Calculated properties

With HISS, we obtain for B1 YN (ε = +3% along [001], all other strain components zero) a calculated band gap of 1.61 eV. Experimentally, unstrained YN (Fm-3m) has a band gap of 1.5 eV. With PET-OMat-S+D3(BJ) (machine-learned potential), we obtain for Cu2TeI6 [R-3] a formation enthalpy of -0.38 eV atom⁻¹. Calculations on strontium lead selenide (SrPb2Se3) [P-3m1] with SCAN+rVV10 yield an atomic volume of 29.6 A^3/atom. With r2SCAN, we obtain for lanthanum platinum selenide (La2PtSe) [R-3m] a calculated band gap of 0.00 eV. With HSE06, we obtain for V3Cu2 [I4/mmm] an electronic density of states near the Fermi level (within about 0.2 eV) of 0.518 states/eV per atom. With GFN1-xTB (tight binding), we obtain for Ga3Al2BAs6 [P3m1] (+1.6% equibiaxial strain in (0001)) an energy difference ΔE with respect to the unstrained lattice of 4.666 meV per atom and a mean in-plane stress σ_∥ (positive = tensile) of 2.114 GPa. Calculations on aluminum gallium tin iodide (AlGaSnI6) [R3] (-0.5% [1-100] uniaxial strain) with rVV10 yield an atomic volume of 40.4 A^3/atom. With LDA, we obtain for Mg3HgS4 [P-43m] a lowest optical phonon frequency at Γ (imaginary shown as negative) of 55.38 1/cm. Calculations on AgTlSe2 [R-3m] with HISS yield a calculated band gap of 0.00 eV. When AgTlSe2 (phase not stated) is measured, the band gap is 0.72 eV. Calculations on GaAlTe3 [Cmc21] with rVV10 yield a formation enthalpy of -0.31 eV atom⁻¹. Calculations on Ti6InGa [P-6m2] with r2SCAN yield a formation enthalpy of -0.26 eV atom⁻¹. With r2SCAN, we obtain for lanthanum lutetium oxide (LaLu3O6) [Pmn21] (+2% biaxial strain in (100), no Poisson relaxation) a lowest optical phonon frequency at Γ (imaginary shown as negative) of 39.00 1/cm, a mean electronic dielectric constant ε_∞ of 4.519 and a directionally averaged long-wavelength refractive index of 2.126.